HSE06 gives Ni at the Al position (NiAl) in AlN (charge -1, spin 1, about Cs symmetry, nucleus: Al with 4 N at 1.86 to 1.90 Å, 3.04 Å from the atom with the most spin) (remark: the isotropic part lacks core polarization) a ²⁷Al principal hyperfine constant A$_{ii}$ (smallest in magnitude) of 2.16 MHz, an aluminum-27 A-tensor principal value ranked second by magnitude of 2.46 MHz and a ²⁷Al principal hyperfine constant A$_{ii}$ (largest in magnitude) of 4.36 MHz.